First-principles data

Formula & System & Theory & Remark & Quadrupole coupling C_Q of ¹¹⁵In [MHz] & Field-gradient asymmetry η \\
\hline
amorphous indium gallium oxide with an atomic In:Ga ratio of 2:1 & In atom (with a share of the trapped electrons; neighbours O at 2.13, 2.19, 2.21 and 2.39 Å; nearest metal Ga at 2.86 Å; 1.9 Å from the defect) at an O vacancy (charge 0; the missing O was bonded to 2 In and 1 Ga; nearest metals Ga at 1.6 Å, In at 1.9 Å, In at 2.6 Å, Ga at 3.1 Å and In at 3.6 Å) & r²SCAN & such values missed their lab check, which had only other elements; a learned potential made the glass; the sign means little, as η is near 1 & -203 & 0.94 \\